Formula & Symmetry & System & Method & Remark & Energy ħω_pl of the lowest plasma resonance (highest-conductivity or mean polarisation) [eV] \\
\hline
Ga3S & R-3m & - & r2SCAN+rVV10, for the best-conducting or the mean polarisation & - & 15.36 \\
PrFeCo4 & P-6m2 & - & r2SCAN, for the best-conducting or the mean polarisation & - & 8.42 \\
MnFeAl & P6_3/mmc & - & r2SCAN+rVV10, for the best-conducting or the mean polarisation & above a zero of ε1 at 4.92 eV that is too damped to count & 17.27 \\
InSnSb & P3m1 & - & r2SCAN+rVV10, for the best-conducting or the mean polarisation & above a zero of ε1 at 0.89 eV that is too damped to count & 13.56 \\
Zr2S3 & C2/m & - & r2SCAN, for the best-conducting or the mean polarisation & above a zero of ε1 at 2.23 eV that is too damped to count & 20.00 \\
Cr3Si-type V3Pt & - & wavelength: 633, thickness: 10 & r2SCAN, for the best-conducting or the mean polarisation & above a zero of ε1 at 0.36 eV that is too damped to count & 11.19 \\
YZr2N3 & I4/mmm & - & r2SCAN, for the best-conducting or the mean polarisation & - & 2.56 \\
La3TlO & Pm-3m & - & r2SCAN, for the best-conducting or the mean polarisation & above a zero of ε1 at 0.81 eV that is too damped to count & 8.32 \\